Task: estimate the HSE06 on r2SCAN geometries result for an O atom (bonded to 1 In and 2 Ga at 1.83 to 2.24 Å) in InGaZnO4 with an amorphous structure (defect-free, quenched sample 8) (remark: such values missed their lab check; a learned potential made the glass).
Answer: quadrupole coupling C_Q of ¹⁷O 4.85 MHz